Calculations on SrRhGe3(100) surface (I4mm, No. 107) (6.6 Å slab) with DFT-LDA yield a calculated bandgap energy of 0.0 eV.
With rVV10, we obtain for V2O5 (P21/c, No. 14) a formation enthalpy of -2.4 eV atom⁻¹. Experimentally, V2O5 (Pmmn) has a formation enthalpy of -373 kcal/mol (298 K).
With rev-vdW-DF2, we obtain for Nb2TeSe5 (Pm) (remark: doubtful) a mixing energy relative to NbTe3 and NbSe3 in the P21/m structure of 9.172 meV per atom.
With BLYP+D3, we obtain for a neutral Ge monovacancy (VGe) in SnGe2SiO8 (Cmmm, No. 65) (supercell size: 24 atoms, reference: pure elements) (remark: doubtful: it includes the strain energy of another functional's geometry) a formation enthalpy of 9.6 eV.
Calculations on pyrope (Mg3Al2Si3O12) with DFT (r2SCAN) yield a calculated widest gap in the density of states around EF of 6.042 eV and a calculated electronic gap between occupied and empty levels of 6.042 eV. Experiment gives Mg3Al2Si3O12 (Ia-3d) a band gap of 8.7 eV (pyrope, 300 K, normal-incidence specular reflectance).
Calculations on a neutral Li-on-Pb antisite (LiPb) in CsCl-type LiPb (Pb-rich environment, 32 atoms per supercell) with hybrid DFT (HSE06) (remark: doubtful: it includes the strain energy of another functional's geometry) yield a formation enthalpy of 0.6 eV.
Calculations on a neutral Ir monovacancy (VIr) (site 2 of 3) in TaIr5 (Cmmm, No. 65) (Ta-rich environment, 36 atoms per supercell) with DFT-LDA (remark: doubtful: it includes the strain energy of another functional's geometry) yield a formation enthalpy of 2.6 eV.
Calculations on Mn3Ga (P63/mmc, No. 194) with DFT (PBEsol) (remark: not the ground state) yield a length of lattice vector a of 5.063 Å, a cell parameter along the c axis of 4.085 Å, a theoretical density of 8.589 g/cm3, a mean nearest-neighbour distance of 2.449 Å and a separation of the closest pair of atoms of 2.421 Å. When Mn3Ga (tetragonal, I4/mmm) is measured, the density is 7184 kg/m³ (300 K, from X-ray cell).
Calculations on Mo3N2 (R-3c, No. 167) with DFT (r2SCAN) yield a cell volume per atom of 11 Å³/atom.
With DFT-LDA, we obtain for the (010) surface of La6GeTe3S2 (C2/m) (12.9 Å film) a vacuum work function of 2.9 eV.
With DFT (r2SCAN), we obtain for MgHf3Pd12 (P4/mmm, No. 123) a length of lattice vector a of 3.974 Å and a cell parameter along the c axis of 15.85 Å.
With vdW-DF-cx, we obtain for Ni3Cu(110) surface (P4/mmm, No. 123) (5.2 Å slab) a vacuum work function of 4.8 eV.
With DFT (PBEsol), we obtain for the (110) surface of TiSnS2Se2 (Imm2) (5.1 Å film) a surface energy of 0.3 J/m2.
With hybrid DFT (HSE06), we obtain for LaAgZn2 (Fm-3m, No. 225) a DOS within ~0.4 eV of EF of 0.377 states/eV per atom.
With MS0, we obtain for Ba2YInAg2S2Se4 (C2/m, No. 12) (remark: doubtful: it includes the strain energy of another functional's geometry) a formation enthalpy of -1.4 eV atom⁻¹.
With PET-OMAD-S (machine-learned potential), we obtain for TaNbIn (I4mm, No. 107) a c44 of 79.43 GPa, a VRH Poisson's ratio of 0.340, an isotropic aggregate VP of 4.277 km/s, a polycrystalline shear wave velocity of 2.107 km/s and an elastic Debye temperature θD of 264.8 K.